Within LDA, Mn incorporated on the Co sublattice (Mn_Co) in U2Co2Al in P4/mbm, No. 127 (1 of 12 replaced) is found to have an electronic DOS in a window of about ±0.4 eV centered on the Fermi energy of 1.952 states/eV per atom.

Neutral In on the Au site (In_Au) in AuInO2 in R-3m, No. 166 (supercell of 28 atoms) was studied in r2SCAN, where its electronic DOS in a window of about ±0.4 eV centered on the Fermi energy equals 0.055 states/eV per atom.

Within WC, IrPt6Pd in P4/mmm, No. 123 is found to have an electronic DOS in a window of about ±0.4 eV centered on the Fermi energy of 1.486 states/eV per atom.

Within PBEsol+SOC, Mg substituting for Mn in AlB2-type MnB2 in P6/mmm (1 in 8) is found to have an electronic DOS in a window of about ±0.4 eV centered on the Fermi energy of 0.297 states/eV per atom, a total magnetization of the cell of 3.746 μB, a highest spin magnetic moment among all atomic sites of 2.658 μB and a maximum absolute m_orb over all atomic sites of 0.008 μB.

Within HSE06, a neutral missing Na atom (V_Na) (site 2 of 2) in NaAuGe in Imm2, No. 44 (supercell of 24 atoms) is found to have an electronic DOS in a window of about ±0.4 eV centered on the Fermi energy of 0.287 states/eV per atom.

La5Pd2Au in I4/mcm, No. 140 was studied in HSE06, where its electronic DOS in a window of about ±0.4 eV centered on the Fermi energy equals 0.895 states/eV per atom.

Within PBEsol, O incorporated on the N sublattice (O_N) (next to 6 Mo) in NbMo2CrN4 in P3m1, No. 156 (1 of 16 replaced) is found to have an electronic DOS in a window of about ±0.4 eV centered on the Fermi energy of 0.537 states/eV per atom.

PtPd4Se8 in R-3m was studied in r2SCAN+SOC, where its electronic DOS in a window of about ±0.4 eV centered on the Fermi energy equals 0.395 states/eV per atom.

Within rVV10, a neutral missing Sn atom (V_Sn) (site 2 of 4) in Sn4S3Se2Te3 in P3m1, No. 156 (supercell of 36 atoms) is found to have an electronic DOS in a window of about ±0.4 eV centered on the Fermi energy of 0.319 states/eV per atom.

A neutral Ge vacancy in Ti2GeN in R-3m (28-atom cell) was studied in PBEsol, where its electronic DOS in a window of about ±0.4 eV centered on the Fermi energy equals 0.624 states/eV per atom.

Within MS2, a neutral Li vacancy in LiSnS2 in R-3m (28-atom cell) is found to have an electronic DOS in a window of about ±0.4 eV centered on the Fermi energy of 0.348 states/eV per atom.

Neutral W on the Ti site (W_Ti) in HfWTi2O8 in C2/m, No. 12 (supercell of 36 atoms) was studied in r2SCAN+D3(BJ), where its electronic DOS in a window of about ±0.4 eV centered on the Fermi energy equals 0.287 states/eV per atom, its DOS spin polarization near E_F equals 72.86 %, its total magnetization of the cell equals 7.997 μB and its highest spin magnetic moment among all atomic sites equals 0.889 μB.

Within optB86b-vdW, HfTaSe2Te2 in P2/m is found to have an electronic DOS in a window of about ±0.4 eV centered on the Fermi energy of 0.436 states/eV per atom.

Within OFR2, Ta incorporated on the Yb sublattice (Ta_Yb) (3-fold site) in Yb5Cu2Cd in Fmmm, No. 69 (1 of 20 replaced) (remark: doubtful) is found to have an electronic DOS in a window of about ±0.4 eV centered on the Fermi energy of 0.682 states/eV per atom.

Within optB88-vdW, Sn incorporated on the Ge sublattice (Sn_Ge) (6-fold site) in ZrRh6Ge4 in P-6m2, No. 187 (8.33% Sn-doped) is found to have an electronic DOS in a window of about ±0.4 eV centered on the Fermi energy of 0.486 states/eV per atom.

Sc2CoAl4Ge2 in I4/mmm, No. 139 was studied in PBEsol, where its electronic DOS in a window of about ±0.4 eV centered on the Fermi energy equals 0.310 states/eV per atom.

Within HSE06, SrMg4Zn in Pmma is found to have an electronic DOS in a window of about ±0.4 eV centered on the Fermi energy of 0.405 states/eV per atom.

Within HSE06, P incorporated on the As sublattice (P_As) in CuGeAsS in R3m, No. 160 (25% P-doped) is found to have an electronic DOS in a window of about ±0.4 eV centered on the Fermi energy of 0.022 states/eV per atom.

A neutral missing Ni atom (V_Ni) in SrMoNiP2 in I-4m2, No. 119 (supercell of 25 atoms) was studied in HSE06, where its electronic DOS in a window of about ±0.4 eV centered on the Fermi energy equals 0.355 states/eV per atom.

RuPtZnAl in F-43m was studied in LDA, where its electronic DOS in a window of about ±0.4 eV centered on the Fermi energy equals 0.342 states/eV per atom.

Hf substituting for Zr (13-fold site) in Zr6ZnN in P-1 (1 in 18) was studied in r2SCAN, where its electronic DOS in a window of about ±0.4 eV centered on the Fermi energy equals 0.764 states/eV per atom.

Within HSE06, a neutral As-on-Zr antisite in HfZrTi2As2 in I4mm (30-atom cell) is found to have an electronic DOS in a window of about ±0.4 eV centered on the Fermi energy of 0.422 states/eV per atom.

Within r2SCAN, Nb2Ru in P-3m1, No. 164 is found to have an electronic DOS in a window of about ±0.4 eV centered on the Fermi energy of 0.527 states/eV per atom.

Neutral interstitial S (S_i) in Sc5PS4 in Immm, No. 71 (supercell of 30 atoms) was studied in r2SCAN, where its electronic DOS in a window of about ±0.4 eV centered on the Fermi energy equals 0.428 states/eV per atom.